At the r2SCAN+rVV10 with HSE06 band edges level, tetragonal GeO2(100) covered by tetragonal ZrH2(101) (remark: this method failed a lab check: a barrier's change between two metals on one substrate) shows an n-type SBH of -0.09 eV and a p-type SBH of 3.84 eV.

At the r2SCAN with HSE06 band edges level, a ScNi2Ga/4H-SiC(0001) Schottky contact (remark: this method failed its lab check) shows an n-type SBH of 1.12 eV and a p-type SBH of 2.01 eV.

According to r2SCAN with HSE06 band edges, a Sm/AlN(000-1) Schottky contact (remark: this method failed its lab check; 4f levels left out) has an n-type SBH of 2.52 eV and a p-type SBH of 3.09 eV.

At the r2SCAN meta-GGA level, Al_Si at the MoSi2(001)/Si(110) interface (1.59×10¹⁴ atoms/cm²) (remark: an idealized interface; this method failed its lab check) shows an electron Schottky barrier height of 0.49 eV and a hole barrier height of 0.29 eV.